NiErP (space group P6_3/mmc, No. 194); DFT-r2SCAN; zz component of the Ni electric-field-gradient tensor in its principal axis system 5.23 ×10²¹ V/m²; EFG asymmetry parameter η at the Ni site 0.00; Ni quadrupolar coupling constant CQ (absolute value) 20.5 MHz; highest Ni NQR frequency 10.2 MHz; zz component of the P electric-field-gradient tensor in its principal axis system -0.26 ×10²¹ V/m²; EFG asymmetry parameter η at the P site 0.00
Sc3AsSe2 (space group C2/m); DFT-r2SCAN; zz component of the As electric-field-gradient tensor in its principal axis system 0.22 ×10²¹ V/m²; EFG asymmetry parameter η at the As site 0.97; As quadrupolar coupling constant CQ (absolute value) 1.64 MHz; highest As NQR frequency 0.943 MHz